Simulation summary

- monoclinic HfO2 [P21/c], N–N defect pair (N_O–N_O), on O bonded to 4 Hf at 2.20 Å on average and O bonded to 4 Hf at 2.20 Å on average, magnetization 0 μB per cell at charge 0 and 1 μB per cell at charge -1, not the lowest-energy form at charge 0: HSE06 (remark: one charge is never the lowest (negative U); a lower electronic state was found; the host also self-traps holes; such energies were too low in their lab check) vertical emission energy for radiative capture of a hole by the defect in charge state -1 0.42 eV